Computed values

* Cd5SSeTe3 (space group R3m, No. 160): SCAN+rVV10 mh* (harmonic average over directions) 0.195 m_e
* NaLi3Cu4S4 (space group C2/m, No. 12): PBEsol me* 0.16 m_e
* FeCoNi2 (space group P4/mmm, No. 123), (001) in-plane biaxial strain of +2%: LDA volume 10.4 Å3/atom
* GeAsSe (space group Pnna, No. 52), (001) in-plane biaxial strain of -3%: LDA calculated lowest direct band-gap energy E_dir 1.763 eV
* Cu2ThBr6 (space group P-31m, No. 162): HSE06+D3(BJ) volume 26.7 Å3/atom
* InAlPAs (space group Pmm2), on the lattice of InGaPAs: r2SCAN lowest zone-center optical phonon frequency (negative if imaginary) 49.89 cm-1
* Y2TiRh3 (space group P4/mmm, No. 123): PET-OMat-S (machine-learned potential) lowest zone-center optical phonon frequency (negative if imaginary) 60.96 cm-1
* LaPt5P (space group P4/mmm): r2SCAN+SOC heat of formation -0.65 eV/atom